Co4Pt5Zn (space group P4/mmm)
functional: WC
electronic density of states near the Fermi level (within about 0.2 eV): 1.052 states/eV per atom
spin polarisation near the Fermi level: -65.80 %
largest on-site spin moment: 1.925 μB